Simulation summary

lime (calcium oxide), -3% (111) biaxial strain, out-of-plane dimension fixed; MS0; E(ε) − E(0): 25.10 meV atom⁻¹; average in-plane stress (σ$_{xx}$ + σ$_{yy}$)/2 (tensile > 0): -9.750 GPa
Ag$_2$CaGeS$_4$ [I222, No. 23], +0.75% [100] uniaxial strain; MS0; E(ε) − E(0): 0.317 meV atom⁻¹; σ (uniaxial, tension positive): 0.548 GPa
Cu-Pt compound CuPt$_4$ [I4/m, No. 87], -0.8% equibiaxial strain in (001); MEAM (force field); E(ε) − E(0): 1.208 meV atom⁻¹; average in-plane stress (σ$_{xx}$ + σ$_{yy}$)/2 (tensile > 0): -1.638 GPa
D019 Fe3Ga [P63/mmc], -0.8% biaxial strain in the (10-10) plane; PET-OMat-S (machine-learned potential); E(ε) − E(0): 1.041 meV atom⁻¹; average in-plane stress (σ$_{xx}$ + σ$_{yy}$)/2 (tensile > 0): -1.769 GPa